{"formula": "interstitial-type H defect near the boundary of non-crystalline HfO2 on non-crystalline InGaZn4O7", "case": "6.4 Å from interface 2 in a-InGaZn4O7, bonded to 1 O for q = +1 and to 1 Ga for q = -1", "xc": "DFT (r2SCAN)", "remark": "one site in one model; the same calculation in HSE06 missed its lab check", "effective correlation energy U_eff at charge state 0 [eV]": -3.48}
{"formula": "interstitial oxygen in amorphous Ga2O3", "case": "at a site where it rests at charge 0 as a peroxide ion, with O bonded to Ga at 2.14 Å, Ga at 2.16 Å, and O bonded to Ga at 1.84 Å", "xc": "HISS", "remark": "a learned potential made the glass; not checked against measurements, and a related check on crystals missed; a single hole may be bound too weakly; one site in one model", "correlation energy U [eV]": -1.11}
{"formula": "O-vacancy center near the dielectric/semiconductor interface of HfO2/SiO2/s-Si0.75Ge0.25(001) (strained to Si)", "case": "0.1 Å into the amorphous SiO2 from interface 1, the upper (001) face of Si0.75Ge0.25 against SiO2, at a site bonded to 2 Si", "xc": "hybrid DFT (HSE06)", "remark": "one site in one model; this method missed its lab check", "effective correlation energy U_eff at charge state -1 [eV]": -1.62}
{"formula": "oxygen vacancy close to the interface between amorphous Al2O3 and (-201) β-Ga2O3", "case": "6.0 Å into the β-Ga2O3 from interface 2, at a site bonded to 4 Ga", "xc": "TASK", "remark": "one site in one model; the same calculation in HSE06 missed its lab check", "effective correlation energy U_eff at charge state +1 [eV]": -1.77}